formula & space group & case & theory & remark & result \\
\hline
cubic NiAl & Pm$\bar{3}$m & Mn-for-Al substitution ($\mathrm{Mn_{Al}}$) & RPBE on r²SCAN geometries & not checked against measurements & solution energy of Mn relative to bulk Mn and bulk Al 0.97 eV \\
an extra Co atom in amorphous GeSe2 & - & charge 0, mean over cells' lowest sites & HSE06 on r²SCAN geometries & not checked against measurements; a learned potential made the glass; the guest binds to a flaw of the glass in some cells; this method may prefer other sites & solution energy (atomic Co reference) -4.07 eV \\
low-density amorphous SiO$_{2}$ & - & one CO molecule, site of lowest insertion energy in one supercell, nearest atom of the unperturbed glass 3.28 Å from its center, tightest contact C–O 3.23 Å & r²SCAN+rVV10 & not checked against measurements; the glass is a bond-switching model & E(host + dissolved gas) − E(host) − E(free gas) -0.31 eV; zero-point vibrational energy (ZPVE) correction to the solution energy 0.02 eV \\
B/P co-doped amorphous silica (3 B and 2 P per 14 Si, Si$_{28}$B$_{6}$P$_{4}$O$_{75}$ supercell) & - & one He atom, site of lowest insertion energy in one supercell, nearest atom of the unperturbed glass 3.08 Å from its center, tightest contact He–O 3.08 Å & r²SCAN+rVV10 & not checked against measurements; the glass is a bond-switching model & E(host + dissolved gas) − E(host) − E(free gas) -0.06 eV; zero-point vibrational energy (ZPVE) correction to the solution energy 0.02 eV \\
hexagonal Ti$_{5}$Si$_{3}$ & P6$_{3}$/mcm & Ag interstitial ($\mathrm{Ag_{i}}$) & PBEsol on r²SCAN geometries & not checked against measurements; it pushes an atom of Si off its site & solution energy of Ag relative to bulk Ag 2.26 eV \\
Si$_{22}$C$_{22}$O$_{33}$H$_{66}$ model of organosilicate glass (SiCOH) with a methyl-to-silicon ratio of 1 & - & one Ne atom, site of lowest insertion energy in one supercell, nearest atom of the unperturbed glass 2.37 Å from its center, tightest contact Ne–H 2.54 Å & rev-vdW-DF2 on r²SCAN+rVV10 geometries & not checked against measurements; the glass is a bond-switching model & E(host + dissolved gas) − E(host) − E(free gas) -0.09 eV \\
porous methylated silica glass (SiCOH) containing two CH3 groups per three Si (modeled by Si$_{27}$C$_{18}$O$_{45}$H$_{54}$) & - & one H2 molecule, site of lowest insertion energy in one supercell, nearest atom of the unperturbed glass 2.78 Å from its center, tightest contact H–H 2.68 Å & r²SCAN on r²SCAN+rVV10 geometries & not checked against measurements; the glass is a bond-switching model & E(host + dissolved gas) − E(host) − E(free gas) -0.03 eV \\
tetragonal TiAlN$_{2}$ & I4$_{1}$/amd & W-for-Ti substitution ($\mathrm{W_{Ti}}$), alloy with ordered site occupancies & RPBE on r²SCAN geometries & not checked against measurements & solution energy of W relative to bulk W and bulk Ti 3.13 eV \\
Cu & Fm-3m & interstitial P, most stable site, P taken from P2 gas & PBEsol on rescaled r²SCAN geometries & not checked against measurements & dissolution energy neglecting zero-point vibrations 1.25 eV; E$_{sol}$ incl. r2SCAN ZPE 1.29 eV \\
Li_i in amorphous Ta$_{36}$Si$_{14}$N$_{50}$ & - & initially placed in the largest voids and relaxed, averaged over sites & RPBE on r²SCAN geometries & not checked against measurements; a learned potential made the glass; the glass settled further at some sites & solution energy referenced to bulk Li -0.95 eV \\
extra Rh atom in amorphous fluorosilicate glass (SiOF) with 7% F & - & net charge +2, Fermi energy at midgap, cell average over ground-state sites & HSE06 on r²SCAN geometries & not checked against measurements; the glass is a bond-switching model & solution energy (atomic Rh reference) 0.93 eV \\
cubic Ni & Fm$\bar{3}$m & O interstitial ($\mathrm{O_{i}}$), ferromagnetic state, most favorable site, O–Ni coordination number 6, O from gaseous O$_{2}$ & r²SCAN on rescaled RPBE geometries & the same calculation in RPBE missed its lab check on heats of solution; this functional tends to overestimate metals' moments & dissolution energy neglecting zero-point vibrations 0.65 eV; solution energy including RPBE zero-point energy 0.68 eV \\
an extra Sr atom in fluorosilicate glass (SiOF) with 7% F & - & charge +1, Fermi level at mid-gap, mean over cells' lowest sites & HSE06 on r²SCAN geometries & not checked against measurements; the glass is a bond-switching model & solution energy (atomic Sr reference) -2.55 eV \\
La_i in amorphous TiN & - & initially placed in the largest voids and relaxed, averaged over sites & DFT-r2SCAN & not checked against measurements; a learned potential made the glass; the glass settled further at some sites & solution energy referenced to bulk La -0.35 eV \\
interstitial Ru in amorphous SiBCN containing 8% H & - & net charge +4, Fermi energy at midgap, cell average over ground-state sites & PBEsol on r²SCAN geometries & not checked against measurements; the glass is a bond-switching model; the guest binds to a flaw of the glass in some cells; the glass settled further in some cells; charge or spin leaves the guest in some cells & solution energy referenced to bulk Ru 5.68 eV; solution energy (atomic Ru reference) -2.09 eV \\
vitreous Si$_{4}$O$_{5}$N$_{2}$ & - & one Ne atom, site of lowest insertion energy in one supercell, nearest atom of the unperturbed glass 3.2 Å from its center, tightest contact Ne–O 3.20 Å & r²SCAN on r²SCAN+rVV10 geometries & not checked against measurements; a learned potential made the glass & E(host + dissolved gas) − E(host) − E(free gas) -0.07 eV \\
tetragonal Ta$_{4}$N$_{3}$ & I4/mmm & Cu-for-N substitution ($\mathrm{Cu_{N}}$), ordered alloy, lowest of the nonequivalent sites, rich conditions capped by the pure elements or the onset of spontaneous vacancies, other compounds excluded & PBEsol on r²SCAN geometries & not checked against measurements & solution energy of Cu under Ta-rich conditions, relative to bulk Cu 3.65 eV; solution energy of Cu under N-rich conditions, relative to bulk Cu 4.99 eV \\
CoSi2 & Fm-3m & Na on Si's site, rich limits set by the pure elements or spontaneous vacancies, ignoring other compounds & RPBE on r²SCAN geometries & not checked against measurements & solution energy of Na under Co-rich conditions, relative to bulk Na 2.68 eV; solution energy of Na under Si-rich conditions, relative to bulk Na 3.30 eV \\
cubic Co & Fm$\bar{3}$m & B at a vacancy trap site, ferromagnetic, B next to 12 Co, including the vacancy's formation, B taken from α-rhombohedral B & PBEsol on rescaled RPBE geometries & not checked against measurements & dissolution energy neglecting zero-point vibrations 0.66 eV \\
Si$_{36}$O$_{75}$H$_{6}$ model of amorphous SiO$_{2}$ with a 1:6 OH-to-Si ratio & - & one Ne atom, site of lowest insertion energy in one supercell, nearest atom of the unperturbed glass 3.27 Å from its center, tightest contact Ne–O 3.27 Å & rev-vdW-DF2 on r²SCAN+rVV10 geometries & not checked against measurements; the glass is a bond-switching model & E(host + dissolved gas) − E(host) − E(free gas) -0.12 eV \\
Re_i in amorphous Ti$_{37}$Al$_{27}$C$_{36}$ & - & initially placed in the largest voids and relaxed, averaged over sites & RPBE on r²SCAN geometries & not checked against measurements; a learned potential made the glass & solution energy referenced to bulk Re 0.10 eV \\
Mo_i in amorphous TaB$_{2}$ & - & initially placed in the largest voids and relaxed, averaged over sites & DFT-r2SCAN & not checked against measurements; a learned potential made the glass & solution energy referenced to bulk Mo 0.45 eV \\
Rh_i in amorphous HfO$_{2}$ & - & net charge +3, Fermi energy at midgap, cell average over ground-state sites & DD-PBE0 on r²SCAN geometries & not checked against measurements; a learned potential made the glass; the glass settled further in some cells & solution energy (atomic Rh reference) -1.86 eV \\
tetragonal WSi$_{2}$ & I4/mmm & Mg interstitial ($\mathrm{Mg_{i}}$) & RPBE on r²SCAN geometries & not checked against measurements; may not be converged with the cell's size; it pushes an atom of Si off its site & solution energy of Mg relative to bulk Mg 6.53 eV \\
Cu_i in amorphous GeS$_{2}$ & - & net charge +1, Fermi energy at midgap, cell average over ground-state sites & PBEsol on r²SCAN geometries & not checked against measurements; a learned potential made the glass; the guest binds to a flaw of the glass in some cells & solution energy referenced to bulk Cu 0.04 eV; solution energy (atomic Cu reference) -4.04 eV \\
trigonal Ta$_{2}$C & P$\bar{3}$m1 & H bound to the Ta vacancy, H coordinated by 3 Ta, vacancy formation energy included, H referenced to gas-phase H$_{2}$ and removed Ta to elemental Ta & DFT-r2SCAN & not checked against measurements & dissolution energy neglecting zero-point vibrations 4.31 eV; zero-point-corrected energy of solution ΔE$_{sol}$ 4.37 eV \\
hexagonal TaSi$_{2}$ & P6$_{2}$22 & Ti interstitial ($\mathrm{Ti_{i}}$) & DFT-r2SCAN & not checked against measurements & solution energy of Ti relative to bulk Ti 4.57 eV \\
TaC & Fm-3m & Cu on C's site, rich limits set by the pure elements or spontaneous vacancies, ignoring other compounds & DFT-r2SCAN & not checked against measurements & solution energy of Cu under Ta-rich conditions, relative to bulk Cu 2.76 eV; solution energy of Cu under C-rich conditions, relative to bulk Cu 3.39 eV \\
an extra Na atom in amorphous Ru50Ta50 & - & relaxed from the largest voids, mean over sites & PBEsol on r²SCAN geometries & not checked against measurements; a learned potential made the glass & solution energy referenced to bulk Na 2.84 eV; saddle-point energy of the lowest-barrier hop relative to bulk Na 4.50 eV \\
interstitial ruthenium impurity in amorphous hydrogenated carbon (a-C:H, 36% H) & - & net charge +1, Fermi energy at midgap, cell average over ground-state sites & DFT-r2SCAN & not checked against measurements; the glass is a bond-switching model & solution energy referenced to bulk Ru 3.21 eV; solution energy (atomic Ru reference) -3.06 eV \\
tetragonal CuAl$_{2}$ & I4/mcm & I bound to the Cu vacancy, I coordination: 3 Cu + 10 Al, one Al shifted from Al site to Cu site, includes vacancy creation, I source: HI (H$_{2}$ evolved), reference for removed Cu: pure element & PBEsol on rescaled r²SCAN geometries & not checked against measurements & dissolution energy neglecting zero-point vibrations 2.91 eV; E$_{sol}$ incl. r2SCAN ZPE 2.92 eV \\
vitreous HfO$_{2}$ & - & one H2O molecule, site of lowest insertion energy in one supercell, nearest atom of the unperturbed glass 0.93 Å from its center, tightest contact H–O 1.51 Å & r²SCAN on r²SCAN+rVV10 geometries & not checked against measurements; a learned potential made the glass; bonds of the glass change; for the intact gas, which may also react with the glass & E(host + dissolved gas) − E(host) − E(free gas) -0.07 eV \\